LDA (VWN) gives tetragonal Na2Li2Cl3Br (space group P4/mmm, No. 123) (remark: doubtful: it includes the strain energy of another functional's geometry) an energy relative to the composition-weighted average of Li4Cl3Br and Na4Cl3Br in their Pm-3m forms of 28.37 meV/atom.

r2SCAN predicts that tetragonal Na3LiCl3Br (space group P4/mmm, No. 123) (remark: doubtful: the cell and its end members may not have kept one structure) has an energy relative to the composition-weighted average of Li4Cl3Br and Na4Cl3Br in their Pm-3m forms of 17.96 meV/atom.

PBEsol gives NaLi3Cl3Br (space group Pm-3m) an energy relative to the composition-weighted average of Li4Cl3Br and Na4Cl3Br in their Pm-3m forms of 20.19 meV/atom, a Poisson's ratio (Voigt–Reuss–Hill average) of 0.238, a speed of sound (longitudinal, polycrystalline) of 4.717 km/s, a transverse elastic wave velocity in the polycrystal of 2.767 km/s and a Debye temperature derived from elastic moduli of 343.5 K.